formula, case, functional, charge from Hirshfeld population analysis on the O atom with no H attached [e], "min. Hirshfeld spin pop., single CH₃ unit", highest Hirshfeld spin population on one CH₃ group, lowest Hirshfeld spin population on one C atom that bears no H, highest Hirshfeld spin population on one C atom that bears no H, Hirshfeld group spin population ρ_spin(OH)
gaseous Hthd⁺, "doublet, cation of: 2,2,6,6-tetramethyl-3,5-heptanedione (enol)", ωB97X-D3(BJ), -0.13, 0.00, 0.01, 0.00, 0.07, 0.13